ordered Sn<sub>0.25</sub>Ge<sub>0.5625</sub>Si<sub>0.1875</sub> (space group P3m1, No. 156), under uniaxial strain of -1.5% in the [0001] direction by GGA-PBEsol -> energy relative to the unstrained cell 2.338 meV/atom, uniaxial stress, positive in tension -1.924 GPa
ordered NiGe<sub>0.25</sub>Si<sub>0.75</sub> (space group R3, No. 146), ε<sub>biax</sub> = -1.5% in the (11-20) plane, all other strains zero by MACE-MPA-0 (machine-learned potential) -> energy relative to the unstrained cell 6.834 meV/atom, mean in-plane stress, positive in tension -6.548 GPa
zinc telluride (space group F-43m, No. 216), under uniaxial strain of +3% in the [110] direction, other dimensions fixed by PBE+D3(BJ) -> energy relative to the unstrained cell 5.404 meV/atom, uniaxial stress, positive in tension 2.354 GPa
NbSnS4 (space group P2/m), -1.5% uniaxial strain along [010] by PBE+D3(BJ) (remark: doubtful) -> energy relative to the unstrained cell 1.493 meV/atom
K<sub>2</sub>BiSbF<sub>12</sub> (space group Cmmm, No. 65), under uniaxial strain of +1.5% in the [100] direction by PBE+D3(BJ) -> energy relative to the unstrained cell 0.225 meV/atom, uniaxial stress, positive in tension 0.359 GPa
CuCr<sub>2</sub>S<sub>2</sub>Te<sub>2</sub> (space group Cm, No. 8), biaxially strained by -0.75% in the (100) plane by MACE-MPA-0 (machine-learned potential) -> energy relative to the unstrained cell 0.719 meV/atom, mean in-plane stress, positive in tension -0.742 GPa
Na2Zn2CSe (space group P4mm), +3% uniaxial strain along [110], other dimensions held by GGA-PBEsol -> energy relative to the unstrained cell 4.392 meV/atom, uniaxial stress, positive in tension 2.678 GPa
Cs<sub>2</sub>LuAgI<sub>6</sub> (space group Fm-3m, No. 225), [110]–[001] shear strain: +2.25% by MACE-MPA-0 (machine-learned potential) -> energy relative to the unstrained cell 0.463 meV/atom, shear stress 0.149 GPa
cadmium indium selenide (space group I-42m, No. 121), biaxially strained by -1.2% in the (001) plane by GGA-PBEsol -> energy relative to the unstrained cell 1.485 meV/atom, mean in-plane stress, positive in tension -0.680 GPa
tetragonal BiOCl (space group P4/nmm), +1% uniaxial strain along [001] by PBE+D3(BJ) -> energy relative to the unstrained cell 0.117 meV/atom, uniaxial stress, positive in tension 0.363 GPa
monoclinic barium bismuthate (space group C2/m, No. 12), under uniaxial strain of -0.5% in the [010] direction by PET-OMAD-S (machine-learned potential) -> energy relative to the unstrained cell 0.165 meV/atom, uniaxial stress, positive in tension -0.640 GPa
MnFe<sub>3</sub> (space group R-3m, No. 166), ε<sub>biax</sub> = +1% in the (11-20) plane, all other strains zero by MEAM (force field) -> energy relative to the unstrained cell 2.837 meV/atom, mean in-plane stress, positive in tension 3.728 GPa